r2SCAN ΔSCF on HSE06 geometries predicts that a Ga atom (bonded to 5 O at 1.87 to 2.02 Å; 1.1 Å into the amorphous InGaZnO4 from the interface) in a stack of model 2 of an amorphous SiO2 film on amorphous InGaZnO4 (remark: atoms' shifts narrowly missed their lab check; one small model of the interface) has a Ga 2p binding energy shift relative to the average inside the amorphous InGaZnO4 of 0.00 eV.

HSE06-D3(BJ)//r2SCAN+rVV10 predicts that the ligand transfer F* + SiHCl(CH3)2 → Cl* + SiHF(CH3)2, which hands Cl to a top Zr atom (originally bonded to 5 F and 3 O) on F-terminated m-ZrO2(-111) (18.0 F nm⁻²) (1.33 nm² surface cell) (remark: r2SCAN+rVV10 missed its lab check on barriers; a lower path may exist; includes a rearrangement after desorption; the starting site has a lower form; the surface is metastable, as it has a lower form) has an overall activation energy with desorption included, taken as the largest climb from any state to a later one of 1.63 eV.

rev-vdW-DF2//r2SCAN+rVV10 predicts that 4H-SiC(0001), with one H on each top Si atom, after replacing 6.1 H per nm² by F (0.98 nm² surface cell) (remark: on the hexagonally stacked one of this polytype's two terraces; r2SCAN+rVV10 missed its lab check on level shifts) has a shift of the vacuum level from the unmodified surface, relative to the potential deep in the slab of 1.10 eV.

r2SCAN ΔSCF on r2SCAN+rVV10 geometries predicts that a C atom (bonded to 3 H and C) of intact adsorbed EtOH on hydroxylated monoclinic HfO2(-111), with 2.3 terminal OH and 2.3 bridging OH per nm² (coverage 0.76 per nm²) (remark: not checked against measurements) has a core-level C 1s binding-energy shift (relative to C bonded to 3 H and C in gaseous EtOH) of -0.37 eV, an initial-state part of the C 1s shift (relative to C bonded to 3 H and C in gaseous EtOH) of 0.65 eV and a final-state (screening) part of the C 1s shift (relative to C bonded to 3 H and C in gaseous EtOH) of -1.02 eV.

scalar-relativistic MP2 gives an isolated pair of neutral Sc and Hf atoms (lowest electronic state found, head-on collision, by centre-of-mass energy) (remark: not checked against measurements; lacks spin-orbit coupling, which matters here; less sure, as one determinant describes the pair poorly; far from CCSD(T), as second order isn't enough) an internuclear separation at closest approach for E = 3 eV of 1.741 Å.

ωB97M-V without VV10//ωB97X-D3(BJ) predicts that gaseous Si(allyl)F3 (name: (allyl)trifluorosilane) has a μ of 2.24 D.

r2SCAN meta-GGA gives S at the Σ19 (116)[1-10] STGB in bcc Mo (one impurity atom per 0.61 nm²) (remark: only its sign was checked against measurements) a ΔW_sep per solute atom (Rice-Wang), as-cleaved solute site, negative for embrittlement of -1.26 eV and an areal change in separation energy caused by the solute, with no solute rearrangement to other sites on the fracture surface of -0.33 J m⁻².

r2SCAN+rVV10 gives TiCl4 adsorbed on graphite(0001) (0.77 intact molecules per nm²) (remark: not checked against measurements) an adsorption energy (negative if bound) of -0.46 eV.

LAK on r2SCAN geometries predicts that an O atom (bonded to 1 In, 1 Ga and 1 Zn; 2.63 Å from the defect) at interstitial H (charge -1; as H on metal; nearest metals Ga at 1.5 Å, Ga at 2.5 Å, Zn at 2.8 Å, Ga at 3.3 Å and Ga at 3.4 Å) in amorphous InGaZnO4 of low density (5.53 g/cm³) (remark: such values missed their lab check; a learned potential made the glass; usually not the lowest form at this charge; includes a lasting rearrangement of the glass) has a NQCC C_Q for ¹⁷O of 4.64 MHz.

rev-vdW-DF2//r2SCAN+rVV10 gives the reaction Sc(acac)* + 2 F* → Sc vacancy + ScF2(acac)(g) at a top Sc atom (originally bonded to 6 F) on ScF3(100) at its sixfold site (1.62 nm² cell) (remark: not checked against measurements; includes a rearrangement of the surface; the vacancy's form may be peculiar to r2SCAN+rVV10) a ΔE_des of the etch product of 4.26 eV.

HSE06 hybrid DFT predicts that a C_Li center in ferroelectric LiTaO3 (R3c, no. 161) (Δμ_i = 0 for all elements, relative to the elemental phases) (remark: not checked against measurements) has a formation energy with the Fermi level at midgap of 3.68 eV, a favored charge state for the Fermi level at the gap center of 3 e, a defect formation energy of the +3 charge state for E_F at the valence band edge of -4.55 eV and a defect formation energy of the +1 charge state for E_F at the valence band edge of 3.85 eV.

transition-state theory on r2SCAN+rVV10 gives the reaction N-H* + W(NtBu)2(NMe2)2 → N-W(NtBu)2(NMe2)* + HNMe2 (first ligand exchange) on beta-Si3N4 (0001) surface, 6.0 NH2/nm² + 6.0 NH/nm² (1.50 nm² surface cell) (remark: this method missed its lab check on barriers) a log k (base 10, s⁻¹) referenced to the adsorbed state, T = 100 °C of 1.8, a log k (base 10, s⁻¹) referenced to the adsorbed state, T = 200 °C of 4.1, a log k (base 10, s⁻¹) referenced to the adsorbed state, T = 300 °C of 5.5 and a log k (base 10, s⁻¹) referenced to the adsorbed state, T = 400 °C of 6.6.

r2SCAN meta-GGA gives the jump of one host Si atom into a neighboring Si vacancy in PdSi (Pnma) (2.76 Å jump with fractional vector -0.35, -0.5, -0.14) (remark: not checked against measurements) a migration energy E_m of 0.93 eV.

optB88-vdW//rev-vdW-DF2 gives the reaction 1/2 [RhCl(PF3)2]2(g) + 1/2 H2O(g) → Rh(s) + 2 PF3(g) + 1/4 O2(g) + HCl(g) (remark: this method missed its lab check, putting depositions too far uphill) an electronic energy of reaction of 2.32 eV, a free energy change of the reaction at 200 °C, 1 bar of each gas of 0.42 eV, a free energy change of the reaction at 300 °C, 1 bar of each gas of 0.08 eV and a free energy change of the reaction at 400 °C, 1 bar of each gas of -0.26 eV.

LAK on r2SCAN geometries gives a Ga atom (neighbours O at 1.86, 1.87, 1.88 and 1.92 Å; nearest metal Ga at 2.87 Å; 2.36 Å from the defect) at an O vacancy holding two H (charge +1; as one H on metal and a hydroxyl; the missing O was bonded to 3 Ga; nearest metals Ga at 2.0 Å, Ga at 2.2 Å, Ga at 2.6 Å, Ga at 2.7 Å and Ga at 2.9 Å) in amorphous-phase Ga2O3 (remark: a learned potential made the glass; this form is never the stable one in HSE06) a s-like net spin within the atom's PAW radius of 0.009 electrons, a l = 1 projected spin population in the atom's PAW augmentation sphere of 0.007 electrons and a local d spin magnetization in the PAW sphere of 0.007 electrons.

r2SCAN+rVV10 predicts that pyridine adsorbed on a free monolayer of MoS2, with one top S in 16 missing (0.72 intact molecules per nm²) has a min. nonbonded d(C···S), C in adsorbate, S in surface of 3.38 Å.